DFT results

amorphous InGaZnO4, O atom (bonded to 1 In, 2 Ga and 1 Zn at 1.83 to 2.45 Å), defect-free, quenched sample 7 | HSE06 on r²SCAN geometries (remark: such values missed their lab check; a learned potential made the glass; the sign means little, as η is near 1) | ¹⁷O NMR quadrupolar coupling parameter C_Q: 4.45 MHz